Computed values

At the SG4 level, the (100) surface of Sr2Ga3 (Fdd2) (13.0 Å film) shows a computed band gap of 0.00 eV.

At the HSE06 level, the (100) surface plane of Al5Sc2Zr (I4/mmm) (4.1 Å slab) shows a computed band gap of 0.00 eV.